Simulation summary

DFT-PBEsol predicts that Mn2IrPtSn2 (P-4m2) (remark: doubtful) has an energy of mixing from MnPtSn and MnIrSn in the F-43m structure of 0.735 meV/atom.